First-principles data

According to detailed balance with unit sticking on r2SCAN+rVV10//rev-vdW-DF2, AlHCl2(ads) on Mo(110) (remark: the same calculation in rev-vdW-DF2 missed its lab check on binding energies; some starts fell apart, so it may be short-lived) has a log10 of the desorption rate constant in s⁻¹ at 200 °C of -13.8, a log10 of the desorption rate constant in s⁻¹ at 300 °C of -8.5 and a log10 of the desorption rate constant in s⁻¹ at 400 °C of -4.9.

According to detailed balance with unit sticking on rev-vdW-DF2, the C(CH2CH3)CH2CH2CH2CH ring adsorbed on Ru(10-15) (remark: this method missed its lab check on binding energies) has a log10 of the desorption rate constant in s⁻¹ at 200 °C of -4.9, a log10 of the desorption rate constant in s⁻¹ at 300 °C of -0.9 and a log10 of the desorption rate constant in s⁻¹ at 400 °C of 1.9.

At the detailed balance with unit sticking on r2SCAN+rVV10//rev-vdW-DF2 level, the MoOBr4 adsorbate on the Si termination of hexagonal MoSi2(10-11) (remark: the same calculation in rev-vdW-DF2 missed its lab check on binding energies; the surface itself rearranges) shows a log10 of the desorption rate constant in s⁻¹ at 200 °C of -23.8, a log10 of the desorption rate constant in s⁻¹ at 300 °C of -16.5 and a log10 of the desorption rate constant in s⁻¹ at 400 °C of -11.4.